Computed values

## ScGaAl3N5 (Imm2)
r2SCAN results
mean electron effective mass: 0.53 electron masses

## rhombohedral Mg2Zn3Se5 (R3m, #160)
r2SCAN results
mean electron effective mass: 0.16 electron masses

## rhombohedral AuAlSe2 (R-3m, #166)
MS-PBEl results
mean electron effective mass: 0.17 electron masses

## GaY2ScN4 (Cm)
mBEEF results
mean electron effective mass: 0.37 electron masses

## rhombohedral RbLi2Sb (R-3m, #166)
WC results
mean electron effective mass: 0.18 electron masses

## tetragonal K2PI5 (I4mm, #107)
LDA results
mean electron effective mass: 0.41 electron masses

## ScZnAsO (P4/nmm)
LAK results
mean electron effective mass: 1.60 electron masses

## rhombohedral Pb4SSe2Te (R3m, #160)
optB88-vdW results
remark: doubtful
mean electron effective mass: 0.13 electron masses

## orthorhombic Lu2Sc2S4BrCl3 (Fmm2, #42)
SCAN+rVV10 results
mean electron effective mass: 1.58 electron masses

## Te2AsPSe (C2/m)
SCAN+rVV10 results
mean electron effective mass: 0.11 electron masses

## tetragonal CsZnTlH4 (I4mm, #107)
PBEsol results
mean electron effective mass: 0.56 electron masses

## monoclinic RaSe2 (C2/c, #15)
r2SCAN results
remark: doubtful
mean electron effective mass: 0.31 electron masses